Task: estimate the hybrid DFT (HSE06) result for GaIn3N4 (I-42m) ((001) biaxial strain, ε = +2%).
Answer: calculated minimum direct band gap 0.829 eV

Task: estimate the r²SCAN+rVV10 result for F2S2SbSc (Pmn21) (remark: doubtful).
Answer: harmonic average of the effective mass of holes over crystal directions 0.993 m_e

Q: What does PET-OMAD-S (machine-learned potential) give for Li2SbSe2Te2Y (P2/m)?
A: The ΔEf is -1.0 eV atom⁻¹.

Task: estimate the TM result for Ge4PbSi (Cc) (remark: doubtful: it includes the strain energy of another functional's geometry).
Answer: ΔEf 0.2 eV atom⁻¹